DFT results

When Li4Mn3O8 in F222 is calculated with r2SCAN+U, the crystallographic density D$_x$ is 4.12 g/cm3 and the energy relative to competing phases is 66 meV/atom.
We ran r2SCAN+rVV10 on BeCl$_6$CuK$_2$ in P2$_1$/m, no. 11 and found that its formation enthalpy is -1.70 eV atom⁻¹.
We ran HSE06 on Mg3PoSe2 in Cmc21 and found that its theoretical electronic band gap is 2.75 eV.
When AlCu$_3$Mg$_5$ in C222, no. 21 is calculated with r2SCAN, the formation enthalpy is -0.10 eV atom⁻¹.